First-principles data

MgScGe2 [Amm2] was studied in PBEsol, where its density of electronic states g(E) within roughly 0.2 eV on either side of the Fermi level equals 0.453 states/eV per atom and its average electron speed at the Fermi level equals 4.372 10⁵ m/s. Within RPBE, Zr2CrN [P63/mmc, No. 194] is found to have a density of electronic states g(E) within roughly 0.2 eV on either side of the Fermi level of 0.581 states/eV per atom, a spin polarization around the Fermi energy of 6.27 % and a largest local magnetic moment (spin contribution) of 2.611 μB. Within PBEsol, D022 niobium trialuminide (at 3 GPa) is found to have a density of electronic states g(E) within roughly 0.2 eV on either side of the Fermi level of 0.133 states/eV per atom. Within PBEsol, TaMo3 [P2/m] is found to have a density of electronic states g(E) within roughly 0.2 eV on either side of the Fermi level of 0.440 states/eV per atom and an average electron speed at the Fermi level of 7.248 10⁵ m/s. NaLaNi4Si2 [P-6m2, No. 187] was studied in PBEsol, where its density of electronic states g(E) within roughly 0.2 eV on either side of the Fermi level equals 0.691 states/eV per atom. T′-lanthanum copper oxide (+2.25% shear strain between [100] and [001]) was studied in r2SCAN+D4 (remark: doubtful), where its density of electronic states g(E) within roughly 0.2 eV on either side of the Fermi level equals 0.105 states/eV per atom. ordered Zr0.25Ti0.75Si [Pm, No. 6] (at 4 GPa) was studied in LDA, where its density of electronic states g(E) within roughly 0.2 eV on either side of the Fermi level equals 0.291 states/eV per atom. In2NSb [R3m, No. 160] was studied in PBEsol, where its density of electronic states g(E) within roughly 0.2 eV on either side of the Fermi level equals 0.349 states/eV per atom.